Calculated properties

r2SCAN predicts that CaPd6Ga4 [P-6m2] has a palladium 4d occupation number per atom of 9.3, an occupied Pd 4d band centre relative to EF of -3.35 eV, a gallium 4s occupation number per atom of 1.2, an occupied Ga 4s band centre relative to EF of -6.80 eV, a gallium 4p occupation number per atom of 2.2 and an occupied Ga 4p band centre relative to EF of -3.53 eV.